With rev-vdW-DF2, we obtain for the reaction TaH(NH3)Cp2* → TaHCp2* + NH3* on N-terminated ε-TaN(10-11) (remark: the barrier may be far too high, as the path may not begin at the reactant's lowest pose) a Ta-N distance in the transition state (breaking bond) of 2.77 Å, a magnitude of the transition state's imaginary frequency (rigid slab) of 123 cm-1, a net Bader charge on the adsorbate in the transition state of -0.53 e and a zero-point correction to the forward barrier of -0.04 eV.